First-principles data

PBEsol predicts that a neutral Se monovacancy (site 2 of 7) in WMo$_3$SSe$_7$ in #156 (36-atom simulation cell, with respect to the elemental phases) (remark: doubtful: it includes the strain energy of another functional's geometry) has an E$_f$ of 3.09 eV.

r2SCAN predicts that a neutral Te vacancy (next to 2 Ge and 3 Sb) in ScGeSbTe4 in P1 (28-atom cell, from the pure elements) (remark: doubtful: it includes the strain energy of another functional's geometry) has an E$_f$ of 1.17 eV.

HSE06 predicts that a neutral Sc monovacancy in ScMnGe in #157 (27-atom simulation cell, with respect to the elemental phases) (remark: doubtful: it includes the strain energy of another functional's geometry) has an E$_f$ of 3.42 eV.

PET-OMat-S (machine-learned potential) predicts that a neutral Sc antisite on the Al site (next to 2 Al, 4 Fe and 6 Sc) in ScFeAl in #38 (36-atom simulation cell, with respect to the elemental phases) has an E$_f$ of 1.39 eV.

PBEsol+D3(BJ) gives a neutral Ca-on-Zn antisite in Ca2ZnO3 in Immm (30-atom cell, from the pure elements) (remark: doubtful: it includes the strain energy of another functional's geometry) an E$_f$ of -3.89 eV.

MACE-MPA-0+D3(BJ) (machine-learned potential) predicts that a neutral N vacancy (next to 1 Ge and 3 Si) in Sn2GeSi3N8 in R3m (28-atom cell, from the pure elements) has an E$_f$ of 3.11 eV.

OFR2 gives a neutral P monovacancy (site 3 of 6) in In$_4$Ga$_3$P$_6$As in #8 (42-atom simulation cell, with respect to the elemental phases) (remark: doubtful: it includes the strain energy of another functional's geometry) an E$_f$ of 3.35 eV.

r2SCAN predicts that a neutral O monovacancy (1-fold site) in Cu$_2$MoO$_5$ in #12 (32-atom simulation cell, with respect to the elemental phases) has an E$_f$ of 4.00 eV.

LDA gives neutral interstitial O in Ru$_2$CuAl$_3$ in #123 (24-atom simulation cell, with respect to the elemental phases) (remark: doubtful: it includes the strain energy of another functional's geometry) an E$_f$ of -2.82 eV.

r2SCAN gives a neutral Au monovacancy in Pd$_2$Au$_2$AgCu$_2$ in #12 (28-atom simulation cell, with respect to the elemental phases) an E$_f$ of 1.29 eV.

OFR2 predicts that a neutral Pt monovacancy (next to 4 Cu and 8 Pt) in Pt$_3$Cu in #65 (supercell of 32 atoms, under platinum-rich conditions) (remark: doubtful: it includes the strain energy of another functional's geometry) has an E$_f$ of 1.58 eV.

LDA predicts that a neutral Ni vacancy (site 2 of 2) in FePdNi6 in P-6m2 (24-atom cell, from the pure elements) (remark: doubtful: it includes the strain energy of another functional's geometry) has an E$_f$ of 1.70 eV.

HSE06 predicts that a neutral Au vacancy (site 1 of 4) in CaAu4Al8Si in P4mm (28-atom cell, from the pure elements) (remark: doubtful: it includes the strain energy of another functional's geometry) has an E$_f$ of 2.83 eV.

PBEsol predicts that a neutral Ta vacancy (site 2 of 3) in Ta7Nb9 in Pm-3m (32-atom cell, Nb-rich) has an E$_f$ of 2.50 eV.

HSE06 gives a neutral Pd monovacancy (site 4 of 4) in HfZrTiPd$_4$As$_4$ in #1 (33-atom simulation cell, with respect to the elemental phases) (remark: doubtful: it includes the strain energy of another functional's geometry) an E$_f$ of 1.37 eV.

PBEsol predicts that a neutral As monovacancy in LiMnAs in #129 (24-atom simulation cell, with respect to the elemental phases) has an E$_f$ of 3.49 eV.